DFT results

Within DFT-PBEsol, SiGe in P21 is found to have a volume of 19.0 Å³/atom. Within vdW-DF2, MoReS4 in #51 is found to have a volume of 20.4 Å³/atom. Within DFT-r2SCAN, tetragonal double perovskite Sr2GaSbO6 is found to have a volume of 12.2 Å³/atom. ordered Co2As0.25P0.75 in #6 was studied in DFT-PBEsol, where its volume equals 10.5 Å³/atom.